InGaZnO4 in a low-density amorphous state at 5.53 g/cm³, In atom (bonded to 5 O; to 6 O without the defect; 2.38 Å from the defect) at an O vacancy (charge 0; the missing O was bonded to 3 In and 1 Ga; nearest metals In at 2.2 Å, Ga at 2.2 Å, In at 2.4 Å, In at 2.8 Å and In at 3.0 Å) | LAK on r²SCAN geometries (remark: such values missed their lab check, which had only other elements; a learned potential made the glass) | ¹¹⁵In C_Q: 136 MHz